DFT results

4H-silicon carbide (space group P63mc, No. 186), O_C-Vac_Si, 4H polytype, charge +1, spin 3/2, on the hexagonal site of C and the quasi-cubic site of Si, about Cs symmetry, nucleus: C with 4 Si at 1.88 to 1.90 Å, 2.9 Å from the atom with the most spin, mean of 3 alike by HSE06 (remark: a state with opposed spins is lower; not HSE06's ground state) => carbon-13 contact hyperfine coupling 7.12 MHz, anisotropic ¹³C HFC A_aniso (A∥ = A_iso + 2A_aniso) 1.71 MHz, spin density integrated over the atom's Voronoi cell 0.046 electrons, Ns↑ − Ns↓ in the atom's PAW sphere 0.004 electrons, integrated p spin density inside the atomic PAW sphere 0.025 electrons